{"formula": "bare GaN(10-10)", "case": "ordered monolayer of the carboxylic acid C9H18O2 (R-COOH → RCOO* + H*, R = octyl, H* on a surface anion), 3.04 molecules per nm², 1 per cell", "xc": "rev-vdW-DF2", "number of tail bonds in the gauche conformation [per cell]": 0, "⟨N_bonds⟩ (molecule–surface) [per molecule]": 2, "average O–Ga bond length (molecule–surface) [Å]": 2.00}